Computed values

C34H44 in P-1, triclinic, at a pressure of 3 GPa
functional: HSE06+D3
theoretical bandgap energy: 1.94 eV

Sc2S2Te in Immm, orthorhombic
functional: TPSSh
theoretical bandgap energy: 1.47 eV